Crystal	System	Method	Remark	SAM formation energy per molecule vs the unfunctionalized surface and gas-phase precursor (negative if exothermic) [eV]	Work function of the unfunctionalized surface [eV]
bare Cu(111) substrate	ordered monolayer of the carboxylic acid C13H10O2 (R-COOH → RCOO* + ½ H2, R = biphenyl-4-yl), coverage 4.55 molecules nm⁻², 2 per surface cell	BEEF-vdW on rev-vdW-DF2 geometries	not checked against measurements	-0.94	4.99